Calculated properties

| Compound | Symmetry | Functional | Interband imaginary permittivity ε″ at 3 eV | Interband imaginary permittivity ε″ at 5 eV |
|---|---|---|---|---|
| Hf3NiAl2C | Fd-3m | r2SCAN | 11 | 9.3 |
| orthorhombic LaPd$_6$Au$_5$ | Immm | r2SCAN | 13 | 6.7 |
| tetragonal SrAu$_4$ | I4/mmm | r2SCAN | 6.2 | 5.1 |
| Sr2Au5Ga2 | P4/mmm | r2SCAN | 8.7 | 4.2 |